At the HSE level, Mg on Al's site next to Mg on Al's site in theta-Al2O3 (C2/m) (in its lowest form at each charge) (remark: the pair may not be bound; the supercell may bias an open shell's anisotropy; not checked against measurements) shows a transition level above the valence band top at a hydrostatic volume change of -1.5% (0/-1) of 0.698 eV, a transition level above the valence band top at a hydrostatic volume change of +1.5% (0/-1) of 0.716 eV, a transition level above the valence band top at -2% biaxial strain in the (001) plane (0/-1) of 0.704 eV, a transition level above the valence band top at -1% strain under uniaxial stress along [100] (0/-1) of 0.704 eV and a transition level above the valence band top at +1% strain under uniaxial stress along [100] (0/-1) of 0.709 eV.

According to HSE, the Sc-C pair (ScSi–CSi) in 4H-SiC (minimum-energy configuration at every charge state) (remark: its two charges lie on unlike sites or axes; not checked against measurements) has a transition level above the valence band top at a hydrostatic volume change of -1.5% (+1/0) of 0.360 eV, a transition level above the valence band top at a hydrostatic volume change of +1.5% (+1/0) of 0.155 eV, a transition level above the valence band top at -2% biaxial strain in the (001) plane (+1/0) of 0.559 eV, a transition level above the valence band top at -1% strain under uniaxial stress along [100] in the most favourable orientation (+1/0) of 0.203 eV and a transition level above the valence band top at +1% strain under uniaxial stress along [100] in the most favourable orientation (+1/0) of 0.113 eV.

According to HSE, vanadium (V, which isn't a vacancy) on Ga's site in beta-Ga2O3 (C2/m) (in its lowest form at each charge) (remark: the supercell may bias an open shell's anisotropy; not checked against measurements) has a transition level above the valence band top at a hydrostatic volume change of -1.5% (+1/0) of 2.392 eV, a transition level above the valence band top at a hydrostatic volume change of +1.5% (+1/0) of 2.309 eV, a transition level above the valence band top at -2% biaxial strain in the (001) plane (+1/0) of 2.446 eV, a transition level above the valence band top at +2% biaxial strain in the (001) plane (+1/0) of 2.157 eV, a transition level above the valence band top at -1% strain under uniaxial stress along [100] (+1/0) of 2.374 eV and a transition level above the valence band top at +1% strain under uniaxial stress along [100] (+1/0) of 2.325 eV.